* amorphous gallium zinc oxide with an atomic Ga:Zn ratio of 1:2, mean spectrum of 8 random O atoms, pristine, quenched model 1, 1 eV broadening, energies calibrated against the measured ZnO peak: LAK with a full core hole on r²SCAN geometries (remark: not checked against measurements; a learned potential made the glass) O K-edge peak absorption cross section (single peak) 1.05 Mb
* In-Ga-Zn oxide (amorphous, 2:1:1 metal atomic ratio), O atom (of a hydroxyl; neighbours In at 2.08 Å (which has 6 O), In at 2.29 Å (6 O), In at 2.51 Å (7 O); H at 0.982 Å; 0.98 Å from the defect) at interstitial H (charge +1; as a hydroxyl; nearest metals Zn at 2.5 Å, In at 2.5 Å, Ga at 2.7 Å, In at 2.7 Å and In at 2.9 Å), 1 eV line broadening, absolute energy scale set by the measured peak of ZnO: r²SCAN with a full core hole (remark: not checked against measurements; a learned potential made the glass; includes a lasting rearrangement of the glass) O K-edge XANES peak height (absolute cross section, peak 1 of 2) 0.77 Mb, O K-edge absorption cross section at the 2nd of 2 peaks 1.20 Mb
* amorphous indium gallium oxide with an atomic In:Ga ratio of 1:2, O atom (neighbours Ga at 1.88 Å (which has 4 O), Ga at 1.90 Å (4 O), Ga at 1.91 Å (4 O); 2.08 Å from the defect) at an O vacancy (charge +2; the missing O was bonded to 3 Ga; nearest metals Ga at 2.0 Å, Ga at 2.1 Å, Ga at 2.2 Å, In at 3.2 Å and Ga at 3.7 Å), 1 eV line broadening, absolute energy scale set by the measured peak of ZnO: r²SCAN with half a core hole (remark: not checked against measurements; a learned potential made the glass; includes a lasting rearrangement of the glass) O K-edge XANES peak height (absolute cross section, peak 1 of 3) 1.05 Mb, O K-edge absorption cross section at the 2nd of 3 peaks 1.33 Mb, peak absorption cross section σ_peak at the oxygen K edge (3rd peak out of 3) 0.52 Mb
* amorphous indium gallium oxide with an atomic In:Ga ratio of 1:5, O atom (neighbours Ga at 1.86 Å (which has 4 O), Ga at 1.88 Å (5 O), Ga at 2.20 Å (5 O)), pristine, quenched model 8, 1 eV broadening, energies calibrated against the measured ZnO peak: r²SCAN with a full core hole (remark: not checked against measurements; a learned potential made the glass) O K-edge XANES peak height (absolute cross section, peak 1 of 3) 1.44 Mb, O K-edge absorption cross section at the 2nd of 3 peaks 0.74 Mb, peak absorption cross section σ_peak at the oxygen K edge (3rd peak out of 3) 0.49 Mb
* amorphous Ga-Zn oxide (Ga:Zn = 1:1), O atom (neighbours Ga at 1.84 Å (which has 4 O), Ga at 1.85 Å (4 O), Zn at 1.98 Å (4 O)), defect-free, quenched sample 1, 1 eV broadening, energy scale calibrated to ZnO's measured peak: LAK with a full core hole on r²SCAN geometries (remark: not checked against measurements; a learned potential made the glass) O K-edge XANES peak height (absolute cross section, peak 1 of 3) 1.22 Mb, O K-edge absorption cross section at the 2nd of 3 peaks 0.85 Mb, peak absorption cross section σ_peak at the oxygen K edge (3rd peak out of 3) 0.45 Mb
* In-Ga-Zn oxide (amorphous, 1:4:1 metal atomic ratio), O atom (neighbours Ga at 1.83 Å (which has 4 O), Ga at 1.92 Å (5 O), Ga at 1.98 Å (5 O)), pristine, quenched model 1, 1 eV broadening, energies calibrated against the measured ZnO peak: r²SCAN with half a core hole (remark: not checked against measurements; a learned potential made the glass) O K-edge XANES peak height (absolute cross section, peak 1 of 4) 1.00 Mb, O K-edge absorption cross section at the 2nd of 4 peaks 1.07 Mb, peak absorption cross section σ_peak at the oxygen K edge (3rd peak out of 4) 0.77 Mb, oxygen K-edge X-ray absorption cross section at peak 4 of 4 0.57 Mb
* amorphous Ga-Zn oxide (Ga:Zn = 1:5), O atom (neighbours Ga at 1.93 Å (which has 4 O), Zn at 1.99 Å (4 O), Zn at 2.06 Å (5 O), Zn at 2.16 Å (4 O)), defect-free, quenched sample 6, 1 eV broadening, energy scale calibrated to ZnO's measured peak: r²SCAN with half a core hole (remark: not checked against measurements; a learned potential made the glass) O K-edge peak absorption cross section (single peak) 1.77 Mb
* In-Ga-Zn oxide (amorphous, 1:3:2 metal atomic ratio), O atom (neighbours Ga at 1.85 Å (which has 4 O), Ga at 1.87 Å (4 O), In at 2.13 Å (5 O)), pristine, quenched model 7, 1 eV broadening, energies calibrated against the measured ZnO peak: r²SCAN with half a core hole (remark: not checked against measurements; a learned potential made the glass) O K-edge XANES peak height (absolute cross section, peak 1 of 4) 0.91 Mb, O K-edge absorption cross section at the 2nd of 4 peaks 0.98 Mb, peak absorption cross section σ_peak at the oxygen K edge (3rd peak out of 4) 1.36 Mb, oxygen K-edge X-ray absorption cross section at peak 4 of 4 0.54 Mb